Calculations on La3CuAl3Sn2 in P-62m with DFT-r2SCAN yield an optical dielectric constant (real part, 633 nm) of 1.3 and an Im(ε) at 633 nm of 27.
With DFT-r2SCAN, we obtain for HfAuZn2 in #63 an optical dielectric constant (real part, 633 nm) of 0.92 and an Im(ε) at 633 nm of 20.
With DFT-r2SCAN, we obtain for In5Sn2Bi in #55 an optical dielectric constant (real part, 633 nm) of -22 and an Im(ε) at 633 nm of 27.
With DFT-r2SCAN, we obtain for La2TiIr3Ge4 in #115 an optical dielectric constant (real part, 633 nm) of 0.48 and an Im(ε) at 633 nm of 15.
Calculations on CaSc2Pd4Ga in #166 with DFT-r2SCAN yield an optical dielectric constant (real part, 633 nm) of -2.3 and an Im(ε) at 633 nm of 7.8.
Calculations on Pt5Al2Ge in #55 with DFT-r2SCAN yield an optical dielectric constant (real part, 633 nm) of -1.6 and an Im(ε) at 633 nm of 21.
With DFT-r2SCAN, we obtain for Y4C5 in #55 an optical dielectric constant (real part, 633 nm) of 1.8 and an Im(ε) at 633 nm of 6.7.
Calculations on Ta3Be2B4 in #12 with DFT-r2SCAN yield an optical dielectric constant (real part, 633 nm) of 6.1 and an Im(ε) at 633 nm of 22.
With r2SCAN+rVV10, we obtain for Tl2PaSn2S6 in #12 an optical dielectric constant (real part, 633 nm) of 8.9 and an Im(ε) at 633 nm of 4.7.
Calculations on Ba2RhPd3As4 in #115 with DFT-r2SCAN yield an optical dielectric constant (real part, 633 nm) of -3.3 and an Im(ε) at 633 nm of 8.7.
With DFT-r2SCAN, we obtain for HfSnAs2 in #187 an optical dielectric constant (real part, 633 nm) of 13 and an Im(ε) at 633 nm of 24.
Calculations on RhPtBi2 in #164 with DFT-r2SCAN yield an optical dielectric constant (real part, 633 nm) of -12 and an Im(ε) at 633 nm of 18.
Calculations on La2IrGa8 in #123 with DFT-r2SCAN yield an optical dielectric constant (real part, 633 nm) of -5.7 and an Im(ε) at 633 nm of 23.
Calculations on MgPdAuGa in #47 with DFT-r2SCAN yield an optical dielectric constant (real part, 633 nm) of -13 and an Im(ε) at 633 nm of 12.
Calculations on Ta4NbMo in C2/m with DFT-r2SCAN yield an optical dielectric constant (real part, 633 nm) of -0.89 and an Im(ε) at 633 nm of 16.
Calculations on CsIrP in #129 with r2SCAN+rVV10 yield an optical dielectric constant (real part, 633 nm) of 4.3 and an Im(ε) at 633 nm of 4.9.